First-principles data

2H-AlN, Zr_Al-V_N pair, charge 0, spin 1, about Cs symmetry, nucleus: Al with 3 N at 1.90 to 1.92 Å, 2.93 Å from the atom with the most spin, mean of 2 alike by PBEsol on HSE06 geometries → ²⁷Al C_Q 3.77 MHz, spin-up minus spin-down electron count in the atom's Voronoi cell 0.196 electrons